With DFT (PBEsol), we obtain for AgCu<sub>4</sub>Zn<sub>5</sub> in #123 an average volume per atom of 12.9 Å³ per atom.
Calculations on an ultrathin sheet of Nb<sub>2</sub>RhS<sub>6</sub> in #12 (2L) with WC yield an average DOS within approximately ±0.2 eV of the Fermi level of 0.318 states/eV per atom.
Calculations on a neutral Pt interstitial in PdPtGe in P63mc (36-atom cell, from the pure elements) with DFT (r2SCAN) yield a formation energy E<sub>f</sub> of 2.16 eV.
Calculations on the (1 1 0) surface plane of TiNi<sub>3</sub>Zn<sub>2</sub> in #123 (3.8 Å thick film) with GAM (remark: doubtful: it includes the strain energy of another functional's geometry) yield a surface energy σ of 1.73 J/m2.
With hybrid DFT (HSE06), we obtain for a Zn substitutional on Ga (ZnGa) in AuGaTe<sub>2</sub> in #122 (1-in-8 replacement) a calculated widest DOS gap near the Fermi level E<sub>F</sub> of 0.282 eV and a calculated gap between the highest occupied and lowest unoccupied levels of 0.000 eV.
With DFT (r2SCAN), we obtain for the (010) surface of MnBiSe2Br in Pnma (8.0 Å film) (remark: not the ground state) a conduction band minimum below the vacuum level of 3.97 eV.
Calculations on NbNi in #51 with DFT (r2SCAN) yield a calculated band gap E<sub>g</sub> of 0.00 eV.
With HSE12+SOC, we obtain for the (1 0 0) surface plane of BiCoO<sub>3</sub> in #62 (10.9 Å thick film) an ionization potential (IP) of 6.03 eV.